Zn3Hg5Se4Te4 [Cm], P1 order with 58% unlike pairs
functional: HSEsol
remark: doubtful: it includes the strain energy of another functional's geometry
relative energy vs. the Cm ordering with 58% heteroatomic pairs: -0.058 meV atom⁻¹

Ta₄Se₃S₅ [Cm], 50% unlike-species pairs, Cm ordering
functional: rev-vdW-DF2
remark: doubtful: it includes the strain energy of another functional's geometry
relative energy vs. the Cm ordering with 58% heteroatomic pairs: 1.465 meV atom⁻¹